Computed values

Formula & Space group & System & Functional & Remark & Result \\
\hline
cadmium telluride (CdTe) & - & V$_\text{Cd}$-F$_\text{Te}$ pair & r²SCAN & - & E$_{b}$ (positive = bound) for F$_\text{Te}$[1+] + V$_\text{Cd}$[0] ⇌ (F$_\text{Te}$–V$_\text{Cd}$)[1+] 0.68 eV; E$_{b}$ (positive = bound) for F$_\text{Te}$[1+] + V$_\text{Cd}$[2-] ⇌ (F$_\text{Te}$–V$_\text{Cd}$)[1-] 1.09 eV \\
α-aluminium oxide & R-3c & Hf$_\text{Al}$-C$_\text{Al}$ pair & PBE0 & C_Al–Hf_Al(-4) can rearrange into a lower defect; C_Al–Hf_Al(-4) has rearranged away from the named sites; the host may rearrange around C_Al–Hf_Al(-4); C_Al–Hf_Al(-4) may not be converged; the host may rearrange around C_Al(-3) & E$_{b}$ (positive = bound) for C$_\text{Al}$[3-] + Hf$_\text{Al}$[1-] ⇌ (C$_\text{Al}$–Hf$_\text{Al}$)[4-] 4.05 eV \\